DFT results

r2SCAN with half a core hole predicts that an O atom (neighbours Ga at 1.82 Å (which has 4 O), Ga at 1.85 Å (4 O), In at 2.29 Å (5 O)) in a-InGaZnO4 at a low density of 5.24 g/cm³ (defect-free, melt-quenched sample 3, broadened by 1 eV, energy scale aligned to the experimental peak of ZnO) (remark: not checked against measurements; a learned potential made the glass) has a cross section at the 1st of 3 maxima in the O K-edge NEXAFS spectrum of 0.88 Mb, an absolute height of the 2nd of 3 peaks in the oxygen K-edge absorption spectrum of 1.18 Mb and an O K-edge XAS peak height (absolute cross section, 3rd of 3 peaks) of 0.43 Mb.

r2SCAN+rVV10 predicts that the etch step (*O)3SiF + MeOH(g) → (*O)2SiF(OCH3) + *OH (MeOH breaking the Si-O back bond) on OH-functionalized amorphous SiO2 at 4.1 OH/nm² (at the silicon atom that originally has one 1.58 Å Si-F bond and 1.60, 1.61 and 1.63 Å Si-O bonds, losing the 1.63 Å bond, 1.45 nm² per cell) (remark: one patch of a glass that a learned potential made; one site of one small amorphous model; the reference surface relaxed to a lower form; the surface is metastable, as it has a lower form; charges from the smooth valence density) has a combined Bader charge at the saddle point of the atoms originally in the gas phase of -0.03 e and a total QTAIM charge of the gas-derived atoms with the reaction products adsorbed of -0.08 e.

rev-vdW-DF2//r2SCAN+rVV10 gives Hf(NMe2)4 adsorbed on aminated monoclinic HfO2(001), with 3.8 bridging NH2 and 3.8 bridging OH per nm² (coverage 0.95 × 10¹⁴ cm⁻², molecular state) (remark: not checked against measurements; the surface is metastable, as it has a lower form; at best metastable, as a reacted form is lower in r2SCAN+rVV10) an adsorption energy, negative when adsorption is favourable of -0.96 eV.

rev-vdW-DF2 predicts that CNC(CH3)NC on Ru(0001) has a net Bader charge of the adsorbate of -0.89 e, a change in work function due to adsorption of one adsorbate per 1.02 nm² of -0.32 eV and a top harmonic vibrational frequency of the adsorbed species of 3062 cm⁻¹.

transition-state theory on HSE06-D3(BJ)//r2SCAN+rVV10 with a CCSD(T) cluster correction gives the etch step (*Si)3Si(CH3) + HF(g) + HF(g) → (*Si)2SiF(CH3) + *SiH + HF(g) (HF breaking the Si-Si back bond, with a second HF as the proton's relay) on Si(111):CH3 (one CH3 bound to each first-layer Si) (1.15 nm² slab model) (remark: r2SCAN+rVV10 missed its lab check on barriers) a log10 of the rate constant in s⁻¹ for passage from the adsorbed state through the TS at 25 °C of -25.2, a log10 of the rate constant in s⁻¹ for passage from the adsorbed state through the TS at 250 °C of -10.4 and a log10 of the rate constant in s⁻¹ for passage from the adsorbed state through the TS at 600 °C of -2.6.